Simulation summary

amorphous Al2O3 with 7.2 OH per nm², MoCl5 adsorbed on a full inhibitor layer of ethanethiol (bound by EtSH + OH* → C2H5S* + H2O; 4.5 per nm²), less one molecule per cell,, 1.11 nm² cell, gas at 10 Pa; transition-state theory on r2SCAN+rVV10 (remark: not checked against measurements; one patch of a glass that a learned potential made; the slab has a lower form; with estimated vibrations); log10 of the equilibrium fractional coverage by the intact molecule at 400 °C, ignoring reactions -3.5
Pd2Al3 (space group P-3m1), interstitial Pd; r2SCAN + transition-state theory with r2SCAN vibrations (remark: this method missed its lab check on diffusion in compounds; a lower path may exist); base-10 logarithm of the c-axis defect diffusivity in cm²/s at 300 °C -40.0
amorphous Ga-Zn oxide (Ga:Zn = 1:2), Zn atom (bonded to 4 O; 2.21 Å from the defect) at an O vacancy (charge +2; the missing O was bonded to 4 Zn; nearest metals Zn at 2.2 Å, Zn at 2.6 Å, Zn at 3.0 Å, Ga at 3.1 Å and Zn at 3.2 Å); r²SCAN (remark: such values missed their lab check; a learned potential made the glass); ⁶⁷Zn C_Q -20.6 MHz; electric-field-gradient (EFG) asymmetry η 0.72
the reaction SiHCH3* → CH3* + SiH* on Si-terminated tetragonal MoSi2(112); optB88-vdW//rev-vdW-DF2 (remark: not checked against measurements; the surface itself rearranges); energy change of the surface reaction, each species adsorbed on its own -0.17 eV
NiCl2 adsorbed on Ni-terminated δ-Ni2Si(100) (axes b < a < c); rev-vdW-DF2; minimum bond length from adsorbed-species nickel to surface silicon 2.28 Å; shortest bond from adsorbate Ni to surface Ni 2.52 Å; minimum bond length from adsorbed-species chlorine to surface nickel 2.26 Å; d_max(Ni-Cl) within the adsorbate 2.34 Å
ruthenium (0001) surface with an ordered (2×2) oxygen adlayer in hcp hollows at 1/4 monolayer coverage, reaction Ru(EtCp)2 → C14H17Ru* + H* (by C-H scission, with the H going to the surface's O; Ru(EtCp)2 = bis(ethylcyclopentadienyl)ruthenium), simulation cell cross-section 1.01 nm²; r2SCAN+rVV10 (remark: not checked against measurements); ΔEr for forming the adsorbed products from the non-interacting reactants, with the surface annealed -1.55 eV
amorphous Al2SiO5, reaction Si-O + H2O → Si-OH + H-O of one molecule with one Si-O bond, at one 1.61 Å bond picked for a low product, with the attacked Si bonded to 4 O, and the leaving O to 1 Si and 1 Al at an angle of 113° to the bond; rev-vdW-DF2 on r2SCAN+rVV10 geometries (remark: barely checked against measurements; a learned potential made the glass; other bonds change too; probably about 0.2 eV too low, to judge by coupled cluster on molecules; the search is unsure in glasses with a metal; the highest of 2 saddles; a higher saddle may lie on the way); transition-state energy relative to the gas-phase molecule and pristine glass 0.29 eV
amorphous InGaZnO₄ with a low mass density of 4.75 g cm⁻³, O atom (neighbours Ga at 1.83 Å (which has 4 O), Zn at 2.03 Å (4 O), In at 2.17 Å (5 O)), quenched, defect-free, sample ID 7; r²SCAN (remark: not checked against measurements; a learned potential made the glass); ΔEB(O 1s, initial state) with respect to the pristine-film O average 0.21 eV
amorphous TiO₂ with 4.1 OH/nm², reaction [C4H9S]* + MoCl5 → Cl* + [C4H9S]MoCl4 at a full inhibitor layer of butanethiol (bound by BuSH + OH* → C4H9S* + H2O; 2.7 per nm²), less one molecule per cell,, lateral cell area 1.46 nm², under 10 Pa of gas; transition-state theory on HSE06-D3(BJ)//r2SCAN+rVV10 (remark: not checked against measurements; from a constrained structure, not a true saddle; one patch of a glass that a learned potential made; the products lie above the transition state; with estimated vibrations); Arrhenius activation energy for reaction from the adsorbed state (400 °C) 0.46 eV; base-10 logarithm of the unimolecular rate constant from the adsorbed state in s⁻¹ at 400 °C 9.8; log10 of the probability of reaction per gas-surface collision at 400 °C 0.0
ScCl₃ + SiF₂ → Sc(SiClF₂)Cl₂ (insertion, gas phase); PW6B95-D3(BJ) on a saddle from the learned potential OrbMol-v2 (remark: not checked against measurements; DFT didn't confirm this saddle); transition-state energy without ZPE or thermal corrections vs. the free reactants (singlet route, step 2 of 2) -95.1 kJ mol⁻¹
Al self-diffusion along the Σ7 (321)[-111] symmetric tilt grain boundary in fcc Al; GGA-PBEsol (remark: the same calculation in r2SCAN missed its lab check); migration activation energy of Al monovacancies along [1̄11] 0.39 eV; migration activation energy of Al monovacancies along [14̄5] 0.39 eV; Al self-interstitial migration energy along [1̄11] 0.63 eV; Al self-interstitial migration energy along [14̄5] 0.63 eV
an adlayer of atomic Ti on Si-terminated TiSi(210) (axes b < c < a), 0.97 nm² cell; r2SCAN+rVV10//rev-vdW-DF2 (remark: not checked against measurements; lies above a mixture of thinner and denser layers in rev-vdW-DF2); mean formation energy per adsorbate under Ti-rich conditions (μ_Ti of the bulk solid) at 4.1 nm⁻² 0.68 eV